First-principles data

We ran harmonic transition-state theory on RPBE//rev-vdW-DF2 on the reaction Rh(C2H4)2(Cp)* → Rh(C2H4)2* + (Cp)* on Rh(111) precovered with 10.2 O per nm² (lateral cell area: 1.57 nm²) (remark: the barrier may be too high, as the path starts above the reactants' lowest state; DFT didn't follow the whole path; may be too fast, as any rise to the separated fragments isn't counted) and found that its log10 of the probability of reaction per impinging gas molecule at 300 °C, provided the layer does not block it is -23.3.

We ran harmonic transition-state theory on optB88-vdW//rev-vdW-DF2 on the reaction Ru(dmpd)2* → Ru(CH3C(CH)CHC(CH2)CH3)(dmpd)* + H* on Ru(0001) precovered with 5.0 O per nm² (1.59 nm² cell, dmpd: 2,4-dimethylpentadienyl) (remark: the same calculation in rev-vdW-DF2 missed its lab check on clean surfaces' barriers; any barrier to entering the layer is left out; may be too fast, as any rise to the separated fragments isn't counted) and found that its log10 of the probability of reaction per impinging gas molecule at 300 °C, provided the layer does not block it is 0.0.